DFT results

| formula | space group | method | result |
|---|---|---|---|
| Sr3Au4Al4 | I-43m | DFT-r2SCAN | plasma energy 3.17 eV; Fermi velocity v_F (rms) 3.43 ×10⁵ m/s; electrical resistivity times electron MFP 18.4 ×10⁻¹⁶ Ω m² |
| GaPH4Cl4 | I41/a | r2SCAN+rVV10 shifted to the HSE06 gap | photon energy hν at the 1 per micron onset of direct absorption 6.16 eV; calculated absorption onset relative to the band gap 0.26 eV; photon energy hν at the 10 per micron onset of direct absorption 6.43 eV; direct optical absorption coefficient α at λ = 589 nm 0.00 per μm; ideal solar cell efficiency for a 0.5 μm thick absorber with direct absorption only 0.0 % |
| SrCu3Au2 | P6/mmm | DFT-r2SCAN | plasma energy 5.97 eV; Fermi velocity v_F (rms) 8.34 ×10⁵ m/s; electrical resistivity times electron MFP 12.6 ×10⁻¹⁶ Ω m²; lowest free-carrier plasma energy 4.93 eV; largest principal value of ω_p 7.64 eV; ρ_0λ along the best axis 8.15 ×10⁻¹⁶ Ω m² |
| Ag3(CO3)2 | P-1 | r2SCAN+rVV10 | pressure coefficient of the band gap dE_g/dP 11.1 meV/GPa; calculated bandgap volume deformation potential α_V -0.36 eV; calculated a_V (lowest direct gap) -0.51 eV; d ln μ/d ln V of the magnetic moment μ -0.05; bulk modulus under hydrostatic loading 32.4 GPa |
| La2PdAgSb4 | P-4m2 | r2SCAN+rVV10 | magnitude of the Pd quadrupole coupling constant 29.6 MHz; highest nuclear quadrupole resonance frequency of palladium 8.87 MHz; principal component of the electric field gradient at the silver site 1.98 ×10²¹ V/m²; Ag quadrupolar asymmetry parameter η_Q 0.00 |
| Na2NbReO6 | P21/c | DFT-r2SCAN | calculated E_g (with SOC) 0.00 eV |
| Ag5Zn6Ga | Immm | DFT-r2SCAN | optical absorption per unit volume of a small spherical particle in water between 400 and 700 nm 11 μm²/μm³; optical absorption per unit volume of a small spherical particle in water between 700 and 1350 nm 2.3 μm²/μm³ |
| CsSnBO3 | P213 | DFT-r2SCAN | cesium 5p occupation number per atom 5.9; occupied Cs 5p band center relative to the valence band maximum -7.86 eV; tin 5s occupation number per atom 1.5; occupied Sn 5s band center relative to the valence band maximum -4.00 eV; tin 5p occupation number per atom 1.3; occupied Sn 5p band center relative to the valence band maximum -2.61 eV |
| Pt2AuTe3 | P-3m1 | DFT-r2SCAN | Pt 5d partial density of states at the Fermi level per eV per Pt atom 0.22; Au 5d partial density of states at the Fermi level per eV per Au atom 0.22; Te 5s partial density of states at the Fermi level per eV per Te atom 0.019; Te 5p partial density of states at the Fermi level per eV per Te atom 0.39 |
| La4Zn | I4/mmm | DFT-r2SCAN | optical absorption per unit volume of a small spherical particle in water between 400 and 700 nm 16 μm²/μm³; optical absorption per unit volume of a small spherical particle in water between 700 and 1350 nm 4.0 μm²/μm³ |
| alpha-ZrNI | - | GW (G₀W₀@r2SCAN) | calculated E_g^dir 2.79 eV; Z factor at the valence band edge 0.79; quasiparticle weight at the conduction band minimum 0.79; calculated E_g (with SOC) 2.63 eV; calculated smallest same-k valence-to-conduction gap with SOC 2.63 eV |
| CsRh(HF2)F4 | P-1 | DFT-r2SCAN | energy above the ground-state hull 15 meV per atom; E_coh 3.60 eV atom⁻¹; crystallographic density D_x 4.09 g/cc |